{"formula": "Fe2Na2GeO6", "sg": "#78", "xc": "r2SCAN+U", "shear modulus μ [GPa]": 21, "Young's modulus [GPa]": 55}